reaction MoO2Br2(g) + 3/2 N2H4(g) → Mo(s) + 3/2 N2(g) + 2 HBr(g) + 2 H2O(g); r2SCAN+rVV10//rev-vdW-DF2 (remark: this method missed its lab check, putting depositions too far uphill); reaction energy without zero-point or thermal corrections: 0.37 eV; free energy of reaction, ΔG_r, at 200 °C and a partial pressure of 1 bar for each gas: -1.94 eV; free energy of reaction, ΔG_r, at 300 °C and a partial pressure of 1 bar for each gas: -2.35 eV; free energy of reaction, ΔG_r, at 400 °C and a partial pressure of 1 bar for each gas: -2.75 eV
the reaction Rh(acac)(cod)(g) + 41/6 Zn(C2H5)2(g) → Rh(s) + 41/6 Zn(g) + CH2CO(g) + 56/3 C2H4(g) + CO(g) + 16/3 H2(g), acac: acetylacetonate, cod: 1,5-cyclooctadiene; rev-vdW-DF2 (remark: this method missed its lab check, putting depositions too far uphill); reaction energy without zero-point or thermal corrections: 18.96 eV; free energy of reaction, ΔG_r, at 200 °C and a partial pressure of 1 bar for each gas: 0.51 eV; free energy of reaction, ΔG_r, at 300 °C and a partial pressure of 1 bar for each gas: -2.87 eV; free energy of reaction, ΔG_r, at 400 °C and a partial pressure of 1 bar for each gas: -6.23 eV
the reaction RuCl4(g) + 2 H2(g) → Ru(s) + 4 HCl(g); RPBE//rev-vdW-DF2 (remark: this method missed its lab check, putting depositions too far uphill); reaction energy without zero-point or thermal corrections: -1.73 eV; free energy of reaction, ΔG_r, at 200 °C and a partial pressure of 1 bar for each gas: -2.34 eV; free energy of reaction, ΔG_r, at 300 °C and a partial pressure of 1 bar for each gas: -2.47 eV; free energy of reaction, ΔG_r, at 400 °C and a partial pressure of 1 bar for each gas: -2.60 eV